Compound & Space group & experiment & Functional & Result \\
\hline
orthorhombic Ca$_2$Pb & Pnma & band gap = 0.46 eV (PbCl2 type) & hybrid DFT (HSE06) & calculated smallest direct band-gap energy E$_g$,dir 0.37 eV \\
CsGaS$_2$-mC16 & - & - & hybrid DFT (HSE06) & calculated smallest direct band-gap energy E$_g$,dir 4.44 eV; calculated SOC-corrected band gap 4.42 eV \\